Calculated properties

the gas-phase ligand exchange Sc(Me-amd)3 + AlH3 → ScH(Me-amd)2 + AlH2(Me-amd) (Me-amd: N,N'-dimethylacetamidinate) was studied in ωB97X-D3(BJ), where its newly formed Sc–H bond distance in product 1 equals 1.84 Å, its Mayer's bond order for the new scandium-hydrogen bond in the first-listed product equals 0.91, its Hirshfeld partial charge on the Sc atom of the first product equals 0.51 e, its Al–N internuclear separation for the new bond in the second-listed product equals 1.93 Å, its BO_Mayer(Al–N) of the new bond in product 2 equals 1.31 and its q_Hirshfeld(Al) in product 2 equals 0.39 e.